First-principles data

O3 on Pt(111) precovered with 0.25 ML O in fcc sites, (2×2) cell, molecularly adsorbed at 0.94 per nm²
functional: rev-vdW-DF2
remark: at best metastable, as a reacted form is lower in r2SCAN+rVV10; a bond of the surface opens
shortest O_ads–Pt_surf bond distance: 2.03 Å